bare Ag(111), ordered monolayer of the amine C4H11N (R-NH2 → RNH2*, R = butyl), 4.63 molecules per nm², 1 per cell
functional: rev-vdW-DF2
remark: this kind of calculation missed its lab check; such tilts were far too large
cant angle of the chains from the surface normal: 31 degrees

Ge:O (Fd-3m, [O] = 3.4×10²⁰ cm⁻³, 0.781% of Ge sites), periodic array of neutral dopants, at the undoped r2SCAN lattice, site symmetry mm2, no spin-orbit coupling, conduction band edge taken at L
functional: LAK on r2SCAN geometries
remark: not checked against measurements; another form is close in energy, and other methods may prefer it; its carriers are neither clearly free nor bound
rms hole–impurity matrix element times supercell volume at momentum transfer 0.48 Å⁻¹, 0.28 eV from the band edge: 91 eV Å³